DFT results

1. OH-terminated amorphous SiO2 (4.1 OH nm⁻²), band of the bend of OH bonded to Si (the lower in wavenumber of 2 such; 3 modes per cell) at the reacting site before the step O-H* + O-Ru(C5H5)* → (O)2Ru* + CpH (earlier: RuCp2 binds at O-H and loses Cp as CpH), cell covering 1.5 square nanometres: r²SCAN+rVV10 (remark: not checked against measurements; one small patch, and a learned potential made the glass) IR band intensity per simulation cell (electric field along the surface normal) 95 km/mol